Computed values

Formula, Space group, Functional, Result
TiTaAgCu2, I4mm, MACE-MPA-0 (machine-learned potential), Voigt–Reuss–Hill shear modulus 38.80 GPa; Young's modulus (Voigt–Reuss–Hill average) 105.1 GPa; elastic tensor component C11 159.3 GPa; elastic tensor component C12 96.90 GPa; elastic tensor component C13 106.0 GPa; elastic tensor component C33 145.2 GPa
yttrium indium oxide, "R32, rhombohedral", r2SCAN, Voigt–Reuss–Hill shear modulus 63.68 GPa; Young's modulus (Voigt–Reuss–Hill average) 168.8 GPa; elastic tensor component C11 272.0 GPa; elastic tensor component C12 140.4 GPa; elastic tensor component C13 112.5 GPa
FeCo3PtNi3 intermetallic, "P4mm, tetragonal", PET-OMat-S (machine-learned potential), Voigt–Reuss–Hill shear modulus 90.57 GPa; Young's modulus (Voigt–Reuss–Hill average) 228.0 GPa; elastic tensor component C11 229.7 GPa; elastic tensor component C12 122.2 GPa; elastic tensor component C13 122.1 GPa; elastic tensor component C33 224.7 GPa
WTaCN, "P3m1, trigonal", PET-OMAD-S (machine-learned potential), Voigt–Reuss–Hill shear modulus 23.72 GPa; Young's modulus (Voigt–Reuss–Hill average) 69.05 GPa; elastic tensor component C11 283.3 GPa; elastic tensor component C12 209.6 GPa; elastic tensor component C13 261.4 GPa; elastic tensor component C33 418.9 GPa